Sc3Ir2Zn (space group P4/mmm, no. 123) by PET-OMAD-S (machine-learned potential) => elastic constant C44 82.36 GPa, Poisson's ratio (Hill average) 0.297, longitudinal speed of sound in a polycrystal 4.571 km/s, transverse speed of sound in a polycrystal 2.457 km/s, elastic Debye temperature 319.0 K
Ti2PtCuAl2 (space group P-6m2, no. 187) by PET-OMAD-S (machine-learned potential) => elastic constant C44 40.05 GPa, Poisson's ratio (Hill average) 0.338, longitudinal speed of sound in a polycrystal 5.297 km/s, transverse speed of sound in a polycrystal 2.622 km/s, elastic Debye temperature 357.8 K
Co4NiIn5 (space group P4/mmm) by MACE-MPA-0 (machine-learned potential) => elastic constant C44 79.23 GPa, Poisson's ratio (Hill average) 0.310, longitudinal speed of sound in a polycrystal 4.558 km/s, transverse speed of sound in a polycrystal 2.393 km/s, elastic Debye temperature 320.7 K
Co3PdNi2 (space group P4/mmm, no. 123) by PET-OMat-S (machine-learned potential) => elastic constant C44 121.5 GPa, Poisson's ratio (Hill average) 0.288, longitudinal speed of sound in a polycrystal 5.579 km/s, transverse speed of sound in a polycrystal 3.046 km/s, elastic Debye temperature 445.6 K
Au4Ga3Sn3 (space group P3m1, no. 156) by PET-OMAD-S (machine-learned potential) => elastic constant C44 19.03 GPa, Poisson's ratio (Hill average) 0.398
VW2Ge3Si3 (space group I4mm, no. 107) by MACE-MPA-0 (machine-learned potential) => elastic constant C44 119.1 GPa, Poisson's ratio (Hill average) 0.217, longitudinal speed of sound in a polycrystal 6.218 km/s, transverse speed of sound in a polycrystal 3.738 km/s, elastic Debye temperature 508.3 K
HfZrIr4Zn2 (space group I-4m2) by MACE-MPA-0 (machine-learned potential) => elastic constant C44 103.0 GPa, highest zone-centre vibration of the computed cell 231.0 cm⁻¹, Poisson's ratio (Hill average) 0.363, longitudinal speed of sound in a polycrystal 4.344 km/s, transverse speed of sound in a polycrystal 2.017 km/s, elastic Debye temperature 270.0 K
ZrTi2Pd4Sb4 (space group I-42m, no. 121) by PET-MAD-S 1.6 (machine-learned potential) => elastic constant C44 46.10 GPa, highest zone-centre vibration of the computed cell 224.7 cm⁻¹, energy of mixing from Zr3Pd4Sb4 and Ti3Pd4Sb4 in the I-42m structure 8.704 meV/atom, Poisson's ratio (Hill average) 0.345, longitudinal speed of sound in a polycrystal 4.384 km/s, transverse speed of sound in a polycrystal 2.134 km/s
Mn2FeB2 (space group P4/mbm, no. 127) by SevenNet-l3i5 (machine-learned potential) => elastic constant C44 157.8 GPa, Poisson's ratio (Hill average) 0.331, longitudinal speed of sound in a polycrystal 7.030 km/s, transverse speed of sound in a polycrystal 3.532 km/s, elastic Debye temperature 574.2 K
PdPt2Sb2 (space group R-3m, no. 166) by MACE-MPA-0 (machine-learned potential) => elastic constant C44 36.97 GPa, Poisson's ratio (Hill average) 0.432, longitudinal speed of sound in a polycrystal 3.349 km/s, transverse speed of sound in a polycrystal 1.161 km/s, elastic Debye temperature 144.1 K
Al3Ga3PAs5 (space group R3, no. 146) by GFN1-xTB (tight binding) => elastic constant C44 25.39 GPa, highest zone-centre vibration of the computed cell 371.9 cm⁻¹, Poisson's ratio (Hill average) 0.286, Vickers hardness (empirical estimate) 4.723 GPa, longitudinal speed of sound in a polycrystal 4.950 km/s, transverse speed of sound in a polycrystal 2.708 km/s
ordered Ga0.5Al0.5Sb (space group I-42d, no. 122) by PET-OMAD-S+D3(BJ) (machine-learned potential) => elastic constant C44 37.47 GPa, Poisson's ratio (Hill average) 0.281, Vickers hardness (empirical estimate) 4.257 GPa, longitudinal speed of sound in a polycrystal 4.270 km/s, transverse speed of sound in a polycrystal 2.358 km/s, elastic Debye temperature 258.1 K [experimental value: Ga0.5Al0.5Sb (alloy, F-43m): Knoop hardness = 335 kgf/mm² (polycrystal)]